Calculated properties

potassium sulfide (Fm-3m), +2% uniaxial strain along [111]
functional: GW (G0W0@LDA)
calculated lowest direct bandgap: 4.269 eV

zinc silicon nitride (R-3m)
functional: HSE06@PBE
calculated lowest direct bandgap: 4.295 eV

zinc blende ZnTe, at 1 GPa
functional: DFT (PBEsol)
calculated lowest direct bandgap: 1.325 eV
experimental value: ZnTe (zincblende, F-43m) at ambient pressure: band gap = 2.3 eV

ordered AlAs0.75Sb0.25 (I-42m)
functional: HSE06 hybrid DFT
calculated lowest direct bandgap: 1.797 eV